a polar o-phase (Pca21) ZrO2 (111) film with 5 layers of metal ions and vacuum on both sides (polar axis along c, 1 HCl adsorbed on each surface per 46 Å² cell) was studied in PBEsol on r2SCAN+rVV10 geometries (remark: not checked against measurements; includes the effect of the field from its faces' net charge; it may have no barrier to the lower form; only metastable), where its excess energy per surface area (mean of both faces, relative to the crystal and free HCl at 0 K) equals 0.679 J/m² and its energy change from the bare film (per HCl taken up, negative if favorable) equals -1.749 eV. a polar o-phase (Pca21) Hf0.5Zr0.5O2 (111) film with 5 layers of metal ions and vacuum on both sides (P along c, Hf and Zr ordered on alternate planes, F⁻ adsorption on the positive side and F-for-O substitution on the negative side, 2 of each per 45 Å²) was studied in PBEsol on r2SCAN+rVV10 geometries (remark: not checked against measurements; includes the effect of the field from its faces' net charge), where its excess energy per surface area (mean of both faces, relative to the crystal and free HF and H2O at 0 K) equals 0.398 J/m², its energy relative to the bulk monoclinic (P21/c) phase and free HF and H2O at 0 K equals 167.9 meV per cation and its energy change from the bare film (per pair of charges put on the faces, taking up HF and giving off H2O, negative if favorable) equals -2.698 eV.